Calculated properties

compound & symmetry & system & theory & principal ¹⁷O hyperfine value (smallest in size) [MHz] & principal ¹⁷O hyperfine value (middle in size) [MHz] & principal ¹⁷O hyperfine value (largest in size) [MHz] & core-polarization part of the isotropic ¹⁷O hyperfine coupling [MHz] \\
\hline
wurtzite ZnO & P63mc & N on O's site next to interstitial Zn, charge +2, spin 1/2, about C1 symmetry, nucleus: O with 4 Zn at 1.94 to 1.99 Å, 3.18 Å from the atom with the most spin & HSE06 hybrid DFT & -2.09 & -2.23 & -26.4 & 6.93 \\
A-lanthanum oxide & - & oxygen divacancy (V_O–V_O), charge -2, spin 1, on the O site with 6 La at a mean 2.73 Å and the O site with 4 La at a mean 2.39 Å, about Cs symmetry, nucleus: O with 4 La at 2.32 to 2.43 Å, 4.58 Å from the atom with the most spin, mean of 2 alike & HSE06 hybrid DFT & 0.63 & 1.84 & -4.59 & 1.01 \\
alpha-alumina & - & substitutional Mg on the Al site (Mg_Al), charge 0, spin 1/2, about C1 symmetry, nucleus: O with 4 Al at 1.88 to 2.04 Å, 2.46 Å from the atom with the most spin & HSE06 hybrid DFT & 7.83 & 7.94 & -83.5 & 25.4 \\
α-quartz silica & P3221 & substitutional Nb on the Si site (Nb_Si), charge -1, spin 1, about C2 symmetry, nucleus: O with 1 Si at 1.58 Å and 1 Nb at 1.97 Å, 1.97 Å from the atom with the most spin, mean of 2 alike & HSE06 hybrid DFT & -0.29 & 3.78 & 7.00 & 1.89 \\